Calculated properties

HSE06 on r2SCAN+rVV10 geometries gives Sr/Nb co-doped tetragonal HfO₂ (P42/nmc) with 6.25% Sr and 12.5% Nb on the cation sites (stress-free, one quasi-random Hf26Nb4Sr2O64 cell) (remark: not checked against measurements; the tetragonal cell is distorted, and is tetragonal only on average) a highest occupied energy level vs. that of the polar Pca2_1 polymorph, aligned on the anions of -0.02 eV and a conduction-band offset relative to the polar Pca21 phase (anion-aligned) of 0.23 eV.